DFT results

trigonal Ba₂N [P3̄m1]
functional: r2SCAN+rVV10
formation energy per atom: -0.56 eV atom⁻¹

cubic CoMg₃O₄ [Pm3̄m], neutral V_{O}
functional: r2SCAN+U+rVV10
vacancy-induced change in total magnetic moment: 0.00 μ_B